First-principles data

compound	symmetry	method	binding energy of chains [meV/Å]
monoclinic PdCl2	C2/c, no. 15	r²SCAN+rVV10	132
orthorhombic SnI2	Pnma, no. 62	r²SCAN+rVV10	220
orthorhombic PdSi2S5	Amm2, no. 38	optB86b-vdW	236
tetragonal NbOF3	I4, no. 79	r²SCAN+rVV10	320